Q: What does EV93 give for the (11-20) face of trigonal palladium cobalt nickel germanide (PdCo<sub>2</sub>NiGe<sub>2</sub>) [No. 156] (4.0 Å slab)?
A: The density of states within about 0.2 eV of the Fermi level is 0.771 states/eV per atom, the spin polarisation near the Fermi level is -37.02 % and the largest spin moment on one atom is 1.689 μB.